HSE06-D3(BJ)//r2SCAN+rVV10 run on a-HfO₂ with a surface OH coverage of 6.7 per nm², tetrakis(dimethylamido)hafnium adsorbed on a full inhibitor layer of acetylacetone (enol) (bound by Hacac + OH* → C5H7O2* + H2O; 3.3 per nm²), 1.19 nm² cell (remark: not checked against measurements; one patch of a glass that a learned potential made) finished: adsorption energy for molecular (undissociated) adsorption, negative if favourable = -0.81 eV
r2SCAN+rVV10 run on Si₂N₂O in non-crystalline form, over 5 cells of 110 atoms (remark: a learned potential made the glass) finished: density = 2.83 g/cm³